With PET-OMat-S (machine-learned potential), we obtain for In4AlGaN6 in Pm (+1% uniaxial strain along [100]) a softest optical mode frequency at q = 0 (negative if unstable) of 80.43 cm-1.
Calculations on zinc-blende ZnS (+2% uniaxial strain along [001], other dimensions held) with PBEsol yield a softest optical mode frequency at q = 0 (negative if unstable) of 270.1 cm-1, a mean electronic dielectric constant ε_∞ of 6.078, a n_∞ (orientational average) of 2.465 and a n_e − n_o of 0.016. Measurements on unstrained ZnS (F-43m) find a refractive index of 2.26 (infrared ATR crystal). Measurements on unstrained ZnS (wurtzite, P63mc) find a size of the birefringence of 0.004 (single crystal, at 1400 nm). Measurements on unstrained ZnS (zincblende, F-43m) find an electronic permittivity of 5.07.
With r²SCAN, we obtain for Sr2Au4ZnAgAl4 in C2/m (at 0.5 GPa) a DOS near E_F (about ±0.4 eV) of 0.302 states/eV per atom.
With TM, we obtain for Mg1 Rh4 Sc1 in F4̄3m (on the lattice of MgLaRh4) a calculated energy band gap of 0.00 eV.
With PBEsol, we obtain for Al2 Au1 Zr2 in P4/mbm a softest optical mode frequency at q = 0 (negative if unstable) of 51.44 cm-1, an ab-plane electron-phonon resistivity at room temperature of 102.4 micro-ohm cm, a phonon-limited electrical resistivity ρ_c at room temperature of 31.68 micro-ohm cm, an electron-phonon coupling constant λ of 0.294 and an electron mean free path (EMFP) at room temperature of 6.347 nm.
Calculations on Al1 Cu1 Ni1 Zr1 in F4̄3m with rev-vdW-DF2 yield a DOS near E_F (about ±0.2 eV) of 0.449 states/eV per atom, an average v_F of 3.767 10⁵ m/s, a G_VRH of 47.67 GPa, an aggregate Young's modulus Y (VRH) of 129.0 GPa, an elastic tensor component C11 of 194.3 GPa and an elastic tensor component C12 of 121.6 GPa.
Calculations on TiGeO4 in I-4m2 (+2% biaxial strain in the (001) plane) with r²SCAN yield a softest optical mode frequency at q = 0 (negative if unstable) of 182.2 cm-1.
With r2SCAN+D3(BJ), we obtain for Ba1 O2 Rh1 in Cmcm a DOS near E_F (about ±0.2 eV) of 0.452 states/eV per atom.
With PBEsol, we obtain for O6 Pt1 Sr1 W1 in P312 a softest optical mode frequency at q = 0 (negative if unstable) of 98.41 cm-1, a mean electronic dielectric constant ε_∞ of 5.261 and a n_∞ (orientational average) of 2.294.
With PBEsol, we obtain for Mo2 Ni1 Ti3 in P4/mmm a basal-plane ρλ of 6.274 10⁻¹⁶ Ω m², a ρλ product along [001] of 12.11 10⁻¹⁶ Ω m², a VRH Poisson's ratio of 0.403, a speed of sound (longitudinal, polycrystalline) of 5.545 km s⁻¹, a v_t (polycrystal) of 2.239 km s⁻¹ and an elastic Debye temperature θ_D of 308.8 K.
Calculations on Cu1 Sc1 Se2 in P3̄m1 with HSE06 yield a unit-cell parameter a of 3.816 Å, a c-axis lattice parameter of 6.186 Å, a calculated density of 5.670 g/cm3 and a mean nearest-neighbor separation of 2.683 Å. As measured, Cu1 Sc1 Se2 (trigonal, P-3) has a density of 5.39 g/cm³ (X-ray).
With PBEsol+DMFT, we obtain for Co1 Cu1 Pt1 in Imm2 a maximum PM-phase persistent d-shell moment of 1.525 μ_B, a maximum instantaneous local moment of a d shell of 1.847 μ_B and an effective mass enhancement of 4.054.